First-principles data

formula  space group  system  method  calculated G0W0 band gap [eV]
BiSb3S6  Pmc2_1, #26  -  G₀W₀@r2SCAN  1.84
2H-MoS2  P6_3/mmc, #194  -  G₀W₀@r2SCAN  1.40
CsBiCdTe3  Cmcm, #63  -  G₀W₀@r2SCAN  1.51
BiCd4O(BO3)3  Cm, #8  atoms: as cut  G₀W₀@r2SCAN  4.04